First-principles data

Mg2Cd2S3Se (space group Cmmm, orthorhombic), neutral Cd vacancy, 32-atom supercell by r²SCAN => average nearest-neighbor outward relaxation at the defect site 0.063 Å, largest atomic shift in the host crystal 0.116 Å
Cd2HgSSe2 (space group P3m1), (11-20) surface, 6.4 Å film by TASK => EA 3.57 eV
CaRu2BSnSi (space group P4mm) by r²SCAN => volumetric mass density 6.653 g cm⁻³, average nearest-neighbor distance 2.384 Å, mean bond length at the Si site for 5-fold coordination 2.492 Å, mean bond length at the Sn site for 5-fold coordination 2.749 Å
Fe2Al (space group I41/amd, tetragonal), (110) slab, d_slab = 5.0 Å by PBEsol => DOS within ~0.2 eV of E_F 0.898 states/eV per atom, spin polarization near E_F -40.78 %, highest spin moment of any atom 2.534 μ_B